Simulation summary

I substituting for one Al atom at a depth of 4.9 Å in Al/Sc-terminated Al3Sc(111) | rev-vdW-DF2 | vertical position of I above the clean surface's outermost atoms -4.83 Å | distance of I from the ideal lattice position 0.10 Å | d_min(I–Sc) 2.87 Å | d_min(I–Al) 3.05 Å | Bader net atomic charge Q(I) -1.01 e | maximal displacement magnitude among host atoms 0.31 Å
non-crystalline In–Ga–Zn oxide with [In]:[Ga]:[Zn] = 10:1:1, In atom (neighbours O at 2.12, 2.14, 2.16, 2.18 and 2.63 Å; H at 1.92 Å; nearest metal Ga at 3.11 Å; 1.92 Å from the defect) at interstitial H (charge -1; as H on metal; nearest metals In at 1.9 Å, In at 2.0 Å, Ga at 2.8 Å, Ga at 3.0 Å and In at 3.1 Å) | r2SCAN (remark: such values missed their lab check, which had only other elements; a learned potential made the glass; usually not the lowest form at this charge) | quadrupole coupling constant C_Q of ¹¹⁵In -179 MHz | EFG asymmetry parameter η 0.49